DFT results

compound	space group	system	theory	remark	result
4H-SiC	-	(V_{C}–Ga_{Si}) defect complex	DFT-HSE06	shallow levels aren't counted	highest stable charge state 1 e; most negative thermodynamically stable charge state -1 e
HfO2	Pca21	Mg on Hf's site next to Zr on Hf's site	DFT-HSE06	the host may rearrange around Mg_Hf–Zr_Hf(+1); shallow levels aren't counted	highest stable charge state 1 e
diamond cubic Si	-	(Pt_{Si}–Bi_{Si}) defect complex	DFT-HSE06	shallow levels aren't counted	highest stable charge state 1 e
wurtzite GaN	-	(Fe_{Ga}–Be_{Ga}) defect complex	DFT-HSE06	shallow levels aren't counted	highest stable charge state 1 e; most negative thermodynamically stable charge state -2 e
beta-Ga2O3	-	(Zn_{Ga}–S_{O}) defect complex	DFT-HSE06	S_O–Zn_Ga(+5) can rearrange into a lower defect; S_O–Zn_Ga(+5) has rearranged away from the named sites; S_O–Zn_Ga(+5) may not be converged; the host may rearrange around S_O–Zn_Ga(+5); shallow levels aren't counted	highest stable charge state 5 e
monoclinic ZrO2	-	(Ga_{Zr}–F_{O}) defect complex	DFT-HSE06	the host may rearrange around F_O–Ga_Zr(+2); shallow levels aren't counted	highest stable charge state 2 e